Computed values

According to VASP (PBE-D3), the SiO2 cancrinite framework at a temperature of 338 K and a pressure of 8 bar (CF4 diluted to 10% in N2, regeneration pressure 0.02 bar) has a working capacity of 0.270 mmol/g and a share released of 84.6 %.